Calculated properties

Crystal	Case	Method	Remark	Result
the aqueous cleavage of the In-N bond of InF2(H2O)-NHIn(OH)2(H2O) (a cluster model of InN) by H3PO4	3 further explicit waters, etchant at 1 mol/L, a path on which the metal first binds the new group	r²SCAN-D4/SMD//B3LYP-D4	this method missed its lab check; the metal has fewer neighbors than in many solids, so may react far more easily than its film; the metal may hold too few waters; ωB97M-V's barriers on metals are below measured ones; forms with a further bridge, which can be much lower, were left out	effective activation Gibbs energy at 25 °C (maximum rise above the lowest preceding minimum, reactants and off-path minima included) 81.7 kJ mol⁻¹; log10 of the reaction rate per bond in 1/s from the Eyring equation at 25 °C with 1 M etchant -1.5
the aqueous cleavage of the Sc-O bond of ScF2(H2O)-OSc(OH)2(H2O) (a cluster model of Sc2O3) by acid hydrolysis with H3O⁺	3 further explicit waters, etchant at 1 mol/L, hydrolysis	PBE0-D3(BJ)/SMD//B3LYP-D4	this method missed its lab check; the metal has fewer neighbors than in many solids, so may react far more easily than its film; the metal may hold too few waters; ωB97M-V's barriers on metals are below measured ones; forms with a further bridge, which can be much lower, were left out	Gibbs free energy barrier at 25 °C (largest rise from the reactants or any preceding minimum) 41.8 kJ mol⁻¹; log10 of the reaction rate per bond in 1/s from the Eyring equation at 25 °C with 1 M etchant 5.5
acid hydrolysis of the Si-O bond in Si(OH)3-OH by aqueous H3O⁺	explicit solvation by 2 further H2O, 1 mol dm⁻³ etchant, by an associative mechanism	r²SCAN-D4/SMD//B3LYP-D4	this method missed its lab check; probably too high, as the hydronium must stay beside the bond	Gibbs free energy barrier at 25 °C (largest rise from the reactants or any preceding minimum) 55.5 kJ mol⁻¹; log10 of the reaction rate per bond in 1/s from the Eyring equation at 25 °C with 1 M etchant 3.1
H2O2-mediated Sc-N cleavage of cluster ScF2(H2O)-NHSc(OH)2(H2O) (modelling ScN) in aqueous solution, O-O bond kept	3 additional explicit water molecules, 1 M etchant, pathway in which the metal first binds the incoming group	ωB97M-V/C-PCM//B3LYP-D4	this method missed its lab check; the metal has fewer neighbors than in many solids, so may react far more easily than its film; the metal may hold too few waters; ωB97M-V's barriers on metals are below measured ones; forms with a further bridge, which can be much lower, were left out	Gibbs free energy barrier at 25 °C (largest rise from the reactants or any preceding minimum) 52.3 kJ mol⁻¹; log10 of the reaction rate per bond in 1/s from the Eyring equation at 25 °C with 1 M etchant 3.6
Si–O bond cleavage in SiH2(GeH3)-OH (a cluster model of SiGe) by HF2⁻ in aqueous solution	explicit solvation by 3 further H2O, 1 mol dm⁻³ etchant, by an associative mechanism	ωB97M-V/C-PCM//B3LYP-D4	this method missed its lab check; rough, as its top isn't a saddle	Gibbs free energy barrier at 25 °C (largest rise from the reactants or any preceding minimum) 55.0 kJ mol⁻¹; log10 of the reaction rate per bond in 1/s from the Eyring equation at 25 °C with 1 M etchant 3.2
breaking of the Zn-Te bond in a cluster model of ZnTe, Zn(OH)(H2O)2-TeH, on reaction with H3PO4 in the aqueous phase	3 additional explicit water molecules, 1 M etchant, pathway in which the metal first binds the incoming group	PBE0-D3(BJ)/SMD//B3LYP-D4	this method missed its lab check; the metal has fewer neighbors than in many solids, so may react far more easily than its film; the metal may hold too few waters; ωB97M-V's barriers on metals are below measured ones	Gibbs free energy barrier at 25 °C (largest rise from the reactants or any preceding minimum) 46.8 kJ mol⁻¹; log10 of the reaction rate per bond in 1/s from the Eyring equation at 25 °C with 1 M etchant 4.6
reaction in water in which peracetic acid oxidizes the Si–Si bond of Si(OH)3–SiF3 (a molecular model of silicon)	3 additional explicit water molecules, 1 M etchant, stepwise oxidation	LC-ωPBE-D3(BJ)/SMD//B3LYP-D4	this method missed its lab check	Gibbs free energy barrier at 25 °C (largest rise from the reactants or any preceding minimum) 49.4 kJ mol⁻¹; log10 of the reaction rate per bond in 1/s from the Eyring equation at 25 °C with 1 M etchant 4.1
breaking of the Ga-As bond in a cluster model of GaAs, Ga(OH)2(H2O)-AsH2, on reaction with HF in the aqueous phase	6 additional explicit waters, etchant concentration 1 mol L⁻¹, via initial coordination of the entering ligand to the metal, not the lowest route located	ωB97M-V/C-PCM//B3LYP-D4	this method missed its lab check; the metal has fewer neighbors than in many solids, so may react far more easily than its film; the metal may hold too few waters; ωB97M-V's barriers on metals are below measured ones	Gibbs free energy barrier at 25 °C (largest rise from the reactants or any preceding minimum) 107.9 kJ mol⁻¹
OH⁻ attack on the Ge-O bond of GeH3-OH in water	explicit solvation by 3 further H2O, 1 mol dm⁻³ etchant, by an associative mechanism	ωB97M-V/C-PCM//B3LYP-D4	this method missed its lab check	Gibbs free energy barrier at 25 °C (largest rise from the reactants or any preceding minimum) 32.2 kJ mol⁻¹; log10 of the reaction rate per bond in 1/s from the Eyring equation at 25 °C with 1 M etchant 7.2
reaction of H3O⁺(aq) with the SiGe model cluster Si(OH)3-GeH3 that hydrolyzes the Si–Ge bond	explicit solvation by 3 further H2O, 1 mol dm⁻³ etchant, by an associative mechanism	ωB97M-V/C-PCM//B3LYP-D4	this method missed its lab check; probably too high, as the hydronium must stay beside the bond; ωB97M-V's barriers for Ge and SiGe are far above those from measured etch rates	Gibbs free energy barrier at 25 °C (largest rise from the reactants or any preceding minimum) 141.5 kJ mol⁻¹; log10 of the reaction rate per bond in 1/s from the Eyring equation at 25 °C with 1 M etchant -12.0
the aqueous cleavage of the Ga-O bond of GaF2(H2O)-OGa(OH)2(H2O) (a cluster model of Ga2O3) by H3PO4	3 further explicit waters, etchant at 1 mol/L, a path on which the metal first binds the new group	PBE0-D3(BJ)/SMD//B3LYP-D4	this method missed its lab check; the metal has fewer neighbors than in many solids, so may react far more easily than its film; the metal may hold too few waters; ωB97M-V's barriers on metals are below measured ones; forms with a further bridge, which can be much lower, were left out	Gibbs free energy barrier at 25 °C (largest rise from the reactants or any preceding minimum) 32.4 kJ mol⁻¹; log10 of the reaction rate per bond in 1/s from the Eyring equation at 25 °C with 1 M etchant 7.1
the aqueous cleavage of the Si-N bond of Si(NH2)2(OH)-NH2 (a cluster model of silicon nitride) by water (helped by NH3)	3 further explicit waters, etchant at 1 mol/L, an alternative to the lowest path found, associative path	r²SCAN-D4/SMD//B3LYP-D4	this method missed its lab check; ωB97M-V's Si-N barriers are far below those from measured etch rates	Gibbs free energy barrier at 25 °C (largest rise from the reactants or any preceding minimum) 48.7 kJ mol⁻¹
the aqueous oxidation of the Ge-Ge bond of Ge(GeH3)3-GeH3 (a cluster model of germanium) by H2O2 with NH3	3 further explicit waters, etchant at 1 mol/L, its parts already together, one-step oxidation	ωB97M-V/SMD//B3LYP-D4	this method missed its lab check; probably too high, as this functional overestimates saddles with a long O-O bond; ωB97M-V's barriers for Ge and SiGe are far above those from measured etch rates	Gibbs free energy barrier at 25 °C (largest rise from the reactants or any preceding minimum) 140.1 kJ mol⁻¹; base-10 logarithm of the per-bond Eyring rate in s⁻¹ at 25 °C and a pre-associated etchant concentration of 1 mol L⁻¹ -11.8
the aqueous cleavage of the Ge-Ge bond of GeH2(GeH3)-GeH3 (a cluster model of germanium) by water	4 further explicit waters, in pure water, direct path with no adduct	ωB97M-V/C-PCM//B3LYP-D4	this method missed its lab check; ωB97M-V's barriers for Ge and SiGe are far above those from measured etch rates	Gibbs free energy barrier at 25 °C (largest rise from the reactants or any preceding minimum) 187.5 kJ mol⁻¹; log10 of the Eyring rate constant per bond (s⁻¹) in pure water at 25 °C -20.1
HF-mediated Si–N bond cleavage in the SiF3-N(SiH3)2 cluster model of SiN_x in water	explicit solvation by 2 further H2O, 1 mol dm⁻³ etchant, by an associative mechanism	DLPNO-CCSD(T)/CBS//B3LYP-D4 plus ωB97M-V/SMD solvation	this method missed its lab check; ωB97M-V's Si-N barriers are far below those from measured etch rates	Gibbs free energy barrier at 25 °C (largest rise from the reactants or any preceding minimum) 45.3 kJ mol⁻¹; log10 of the reaction rate per bond in 1/s from the Eyring equation at 25 °C with 1 M etchant 4.9
cleavage of the silicon–chlorine bond by aqueous F⁻ on a halogen-etched silicon surface modeled as a Si(SiH3)3–Cl cluster	explicit solvation by 2 further H2O, 1 mol dm⁻³ etchant, by an associative mechanism	LC-ωPBE-D3(BJ)/SMD//B3LYP-D4	this method missed its lab check; rough, as its top isn't a saddle	Gibbs free energy barrier at 25 °C (largest rise from the reactants or any preceding minimum) 30.4 kJ mol⁻¹; log10 of the reaction rate per bond in 1/s from the Eyring equation at 25 °C with 1 M etchant 7.5
the aqueous cleavage of the Sc-N bond of ScCl2(H2O)-NHSc(OH)2(H2O) (a cluster model of ScN) by F⁻	3 further explicit waters, etchant at 1 mol/L, a path on which the metal first binds the new group	PBE0-D3(BJ)/SMD//B3LYP-D4	this method missed its lab check; the metal has fewer neighbors than in many solids, so may react far more easily than its film; the metal may hold too few waters; ωB97M-V's barriers on metals are below measured ones; forms with a further bridge, which can be much lower, were left out	Gibbs free energy barrier at 25 °C (largest rise from the reactants or any preceding minimum) 54.9 kJ mol⁻¹; log10 of the reaction rate per bond in 1/s from the Eyring equation at 25 °C with 1 M etchant 3.2
reaction of H3O⁺(aq) with the Al2O3 model cluster AlF2(H2O)-OAl(OH)2(H2O) that hydrolyzes the Al–O bond	1 M etchant, +3 explicit H2O, hydrolytic cleavage	ωB97M-V/C-PCM//B3LYP-D4	this method missed its lab check; the metal has fewer neighbors than in many solids, so may react far more easily than its film; the metal may hold too few waters; ωB97M-V's barriers on metals are below measured ones; forms with a further bridge, which can be much lower, were left out	Gibbs free energy barrier at 25 °C (largest rise from the reactants or any preceding minimum) 40.6 kJ mol⁻¹; log10 of the reaction rate per bond in 1/s from the Eyring equation at 25 °C with 1 M etchant 5.7
breaking of the Y-O bond in a cluster model of Y2O3, Y(OH)2(H2O)-OY(OH)2(H2O), by HF with H3O⁺ participation in the aqueous phase	extra explicit H2O: 3, etchant: 1 mol/L, preassociated, pathway: metal binds incoming ligand first	LC-ωPBE-D3(BJ)/SMD//B3LYP-D4	this method missed its lab check; the metal has fewer neighbors than in many solids, so may react far more easily than its film; the metal may hold too few waters; ωB97M-V's barriers on metals are below measured ones; forms with a further bridge, which can be much lower, were left out	Gibbs free energy barrier at 25 °C (largest rise from the reactants or any preceding minimum) 42.0 kJ mol⁻¹; base-10 logarithm of the per-bond Eyring rate in s⁻¹ at 25 °C and a pre-associated etchant concentration of 1 mol L⁻¹ 5.4
breaking of the Ge-Si bond in a cluster model of SiGe, GeH3-SiH3, by HF with H3O⁺ participation in the aqueous phase	3 further explicit waters, etchant at 1 mol/L, its parts already together, an alternative to the lowest path found, dissociative path	LC-ωPBE-D3(BJ)/SMD//B3LYP-D4	this method missed its lab check; rough, as a constrained structure stands in for a saddle; ωB97M-V's barriers for Ge and SiGe are far above those from measured etch rates	Gibbs free energy barrier at 25 °C (largest rise from the reactants or any preceding minimum) 195.5 kJ mol⁻¹
Ge–Si bond cleavage in GeH2(SiH3)-SiH3 (a cluster model of SiGe) by HF2⁻ in aqueous solution	no further explicit waters, etchant at 1 mol/L, an alternative to the lowest path found, associative path	r²SCAN-D4/SMD//B3LYP-D4	this method missed its lab check; with so few waters the barrier may be far off; ωB97M-V's barriers for Ge and SiGe are far above those from measured etch rates	Gibbs free energy barrier at 25 °C (largest rise from the reactants or any preceding minimum) 141.4 kJ mol⁻¹
the aqueous cleavage of the Ge-Si bond of GeH2-Si on an edge of a ten-atom cage cut from silicon and capped with H, as on a (100) face, with Si elsewhere (a cluster model of SiGe) by water	3 further explicit waters, in pure water, an alternative to the lowest path found, direct path with no adduct	ωB97M-V/C-PCM//B3LYP-D4	this method missed its lab check; ωB97M-V's barriers for Ge and SiGe are far above those from measured etch rates	Gibbs free energy barrier at 25 °C (largest rise from the reactants or any preceding minimum) 198.7 kJ mol⁻¹
breaking of the silicon–germanium bond of SiH2(OH)-GeH3, a cluster mimicking SiGe, by the F⁻ anion with the NH4⁺ cation in water	3 extra explicit H2O, [preassociated etchant] = 1 M, associative mechanism	PBE0-D3(BJ)/SMD//B3LYP-D4	this method missed its lab check; ωB97M-V's barriers for Ge and SiGe are far above those from measured etch rates	Gibbs free energy barrier at 25 °C (largest rise from the reactants or any preceding minimum) 42.6 kJ mol⁻¹; base-10 logarithm of the per-bond Eyring rate in s⁻¹ at 25 °C and a pre-associated etchant concentration of 1 mol L⁻¹ 5.3
the aqueous oxidation of the Ge-Ge bond of GeH(OH)2-GeH3 (a cluster model of germanium) by H2O2 with HCl	3 further explicit waters, etchant at 1 mol/L, its parts already together, multistep oxidation	LC-ωPBE-D3(BJ)/SMD//B3LYP-D4	this method missed its lab check; B3LYP-D4 and ωB97M-V disagree, so the saddle may be misplaced; ωB97M-V's barriers for Ge and SiGe are far above those from measured etch rates	Gibbs free energy barrier at 25 °C (largest rise from the reactants or any preceding minimum) 168.1 kJ mol⁻¹; base-10 logarithm of the per-bond Eyring rate in s⁻¹ at 25 °C and a pre-associated etchant concentration of 1 mol L⁻¹ -16.6
breaking of the Ga-O bond by H3PO4(aq) in gallium silicate modeled as the cluster Ga(OH)2(H2O)-OSi(OH)3	3 additional explicit water molecules, 1 M etchant, pathway in which the metal first binds the incoming group	LC-ωPBE-D3(BJ)/SMD//B3LYP-D4	this method missed its lab check; the metal has fewer neighbors than in many solids, so may react far more easily than its film; the metal may hold too few waters; ωB97M-V's barriers on metals are below measured ones; forms with a further bridge, which can be much lower, were left out	Gibbs free energy barrier at 25 °C (largest rise from the reactants or any preceding minimum) 25.4 kJ mol⁻¹; log10 of the reaction rate per bond in 1/s from the Eyring equation at 25 °C with 1 M etchant 8.3
aqueous-phase scission of the germanium–oxygen bond in Ge(OH)3-OGe(OH)3 (a molecular model for GeO2) by the F⁻ ion	explicit solvation by 6 further H2O, 1 mol dm⁻³ etchant, by an associative mechanism	ωB97M-V/SMD//B3LYP-D4	this method missed its lab check	Gibbs free energy barrier at 25 °C (largest rise from the reactants or any preceding minimum) 57.4 kJ mol⁻¹; log10 of the reaction rate per bond in 1/s from the Eyring equation at 25 °C with 1 M etchant 2.7; per-bond log_10(k_TST/L mol⁻¹ s⁻¹) at 25 °C in the dilute limit 6.5
breaking of the In-As bond in a cluster model of InAs, In(OH)2(H2O)-AsH2, on reaction with HF in the aqueous phase	4 additional explicit waters, etchant concentration 1 mol L⁻¹, via initial coordination of the entering ligand to the metal, not the lowest route located	r²SCAN-D4/SMD//B3LYP-D4	this method missed its lab check; the metal has fewer neighbors than in many solids, so may react far more easily than its film; the metal may hold too few waters; ωB97M-V's barriers on metals are below measured ones	Gibbs free energy barrier at 25 °C (largest rise from the reactants or any preceding minimum) 86.9 kJ mol⁻¹
reaction of H3O⁺(aq) with the SiO2 model cluster Si(OH)F2-OSiH3 that hydrolyzes the Si–O bond	explicit solvation by 6 further H2O, 1 mol dm⁻³ etchant, by an associative mechanism	r²SCAN-D4/SMD//B3LYP-D4	this method missed its lab check; probably too high, as the hydronium must stay beside the bond	Gibbs free energy barrier at 25 °C (largest rise from the reactants or any preceding minimum) 50.3 kJ mol⁻¹; log10 of the reaction rate per bond in 1/s from the Eyring equation at 25 °C with 1 M etchant 4.0
the aqueous cleavage of the Si-Ge bond of Si(GeH3)(OH)2-GeH3 (a cluster model of SiGe) by OH⁻	no further explicit waters, etchant at 1 mol/L, associative path	ωB97M-V/SMD//B3LYP-D4	this method missed its lab check; with so few waters the barrier may be far off; ωB97M-V's barriers for Ge and SiGe are far above those from measured etch rates	Gibbs free energy barrier at 25 °C (largest rise from the reactants or any preceding minimum) 54.6 kJ mol⁻¹; log10 of the reaction rate per bond in 1/s from the Eyring equation at 25 °C with 1 M etchant 3.2
aqueous oxalic acid attack breaking the W-O bond of WO2(OH)-OWO2OH (WO3 cluster model)	3 additional explicit waters, etchant concentration 1 mol L⁻¹, via initial coordination of the entering ligand to the metal, not the lowest route located	PBE0-D3(BJ)/SMD//B3LYP-D4	this method missed its lab check; rough, as a constrained structure stands in for a saddle; the metal has fewer neighbors than in many solids, so may react far more easily than its film; the metal may hold too few waters; ωB97M-V's barriers on metals are below measured ones; forms with a further bridge, which can be much lower, were left out	Gibbs free energy barrier at 25 °C (largest rise from the reactants or any preceding minimum) 47.5 kJ mol⁻¹
the aqueous cleavage of the Si-N bond of Si(OH)3-NHSiH3 (a cluster model of silicon nitride) by F⁻	2 further explicit waters, etchant at 1 mol/L, associative path	ωB97M-V/C-PCM//B3LYP-D4	this method missed its lab check; ωB97M-V's Si-N barriers are far below those from measured etch rates	Gibbs free energy barrier at 25 °C (largest rise from the reactants or any preceding minimum) 57.4 kJ mol⁻¹; log10 of the reaction rate per bond in 1/s from the Eyring equation at 25 °C with 1 M etchant 2.7
aqueous-phase scission of the molybdenum–oxygen bond in MoO2(OH)-OMoO2OH (a molecular model for MoO3) by the Cl⁻ ion	3 additional explicit waters, etchant concentration 1 mol L⁻¹, via initial coordination of the entering ligand to the metal, not the lowest route located	LC-ωPBE-D3(BJ)/SMD//B3LYP-D4	this method missed its lab check; the metal has fewer neighbors than in many solids, so may react far more easily than its film; the metal may hold too few waters; ωB97M-V's barriers on metals are below measured ones; forms with a further bridge, which can be much lower, were left out	Gibbs free energy barrier at 25 °C (largest rise from the reactants or any preceding minimum) 47.9 kJ mol⁻¹